First-principles data

r²SCAN gives a substitutional Au impurity at the Zr site in m-zirconia (charge -1) (remark: such values missed their lab check, which had only other elements) an initial-state Zr 3d binding-energy shift from the perfect crystal (one atom 3.0 Å from the defect's centre) of 0.00 eV, an initial-state Zr 3d binding-energy shift from the perfect crystal (one atom 3.2 Å from the defect's centre) of -0.06 eV, an initial-state Zr 3d binding-energy shift from the perfect crystal (one atom 3.6 Å from the defect's centre, the 3rd highest in value of 3 sorts there) of -0.35 eV, an initial-state Zr 3d binding-energy shift from the perfect crystal (one atom 3.6 Å from the defect's centre, the 2nd highest in value of 3 sorts there) of -0.28 eV, an initial-state Zr 3d binding-energy shift from the perfect crystal (one atom 3.6 Å from the defect's centre, the highest in value of 3 sorts there) of -0.15 eV and an initial-state Zr 3d binding-energy shift from the perfect crystal (one atom 3.7 Å from the defect's centre) of -0.23 eV.
r²SCAN predicts that a pair made of a substitutional Ta impurity at the Hf site and a substitutional C impurity at the O site in ordered Hf$_{0.5}$Zr$_{0.5}$O$_{2}$ in Pc (polar orthorhombic phase, Hf and Zr in alternate (001) planes, charge -3, on the O site with 2 Hf at 2.13 to 2.25 Å and 2 Zr at 2.13 to 2.26 Å) (remark: such values missed their lab check, which had only other elements) has an initial-state Zr 3d binding-energy shift from the perfect crystal (one atom 2.6 Å from the defect's centre) of -0.91 eV, an initial-state Hf 4f binding-energy shift from the perfect crystal (one atom 2.6 Å from the defect's centre) of -0.82 eV, an initial-state Zr 3d binding-energy shift from the perfect crystal (one atom 2.8 Å from the defect's centre) of -0.94 eV, an initial-state Zr 3d binding-energy shift from the perfect crystal (one atom 3.5 Å from the defect's centre) of -1.12 eV, an initial-state Hf 4f binding-energy shift from the perfect crystal (one atom 3.8 Å from the defect's centre) of -0.57 eV and an initial-state Zr 3d binding-energy shift from the perfect crystal (one atom 4.2 Å from the defect's centre) of -0.61 eV.